DFT results

PbSc2Te4 (Pnma)
functional: HSE06
ΔE_f: -1.14 eV/atom